MgNb2Co3Bi3 (Cc) by HSE => computed E$_{gap}$ 1.35 eV
ordered YSb$_{0.2}$P$_{0.8}$ (No. 166) by r²SCAN => computed E$_{gap}$ 0.00 eV
GaPaV2O8 (Cmmm) by HSE => computed E$_{gap}$ 2.99 eV
GdOF (P4/nmm) by HSE => computed E$_{gap}$ 6.42 eV
BaRhIrSn2 (P4/nmm) by r²SCAN => computed E$_{gap}$ 0.00 eV
Ag$_3$NpS$_8$Sc$_3$ (No. 166) by HSE => computed E$_{gap}$ 2.06 eV
K$_2$LaO$_6$Pu (No. 225) by r²SCAN => computed E$_{gap}$ 2.16 eV
Cl$_8$In$_2$KTa (No. 2) by HSE => computed E$_{gap}$ 1.39 eV
ordered Ba$_{0.5}$Ca$_{0.5}$RuO$_4$ (No. 148) by HSE => computed E$_{gap}$ 2.56 eV
Ba$_8$BiBr$_4$Sb$_3$ (No. 166) by r²SCAN+rVV10 => computed E$_{gap}$ 1.05 eV
Rb2PbGeCl6 (P1) by HSE => computed E$_{gap}$ 2.37 eV
O$_3$PbTc (No. 227) by HSE => computed E$_{gap}$ 0.00 eV
Cs$_3$F$_7$W (No. 127) by HSE => computed E$_{gap}$ 2.14 eV
AcRbS$_4$Sn (No. 11) by HSE => computed E$_{gap}$ 3.27 eV
ClCoSe (No. 11) by HSE => computed E$_{gap}$ 2.07 eV
BiMg$_2$O$_6$Zr (No. 146) by HSE => computed E$_{gap}$ 1.01 eV